Calculated properties

Q: What does HSE06 ΔSCF on r²SCAN+rVV10 geometries give for a C atom (in C4H10OSi; bonded to 2 H and 2 C) of the adsorbed product of the step O-H* + O-Si(nPr)(OMe)2* → (O)2Si(nPr)(OMe)* + MeOH (earlier: Si(nPr)(OMe)3 binds at O-H and loses OMe as MeOH) on am-SiO2 with a surface OH concentration of 4.1 per nm² (coverage 0.69 per nm²) (remark: not checked against measurements; one small patch, and a learned potential made the glass; the surface is metastable, as it has a lower form; the product may have lower forms)?
A: The core-level C 1s binding-energy shift (relative to C bonded to 2 H and 2 C in gaseous Si(nPr)(OMe)3) is 0.28 eV.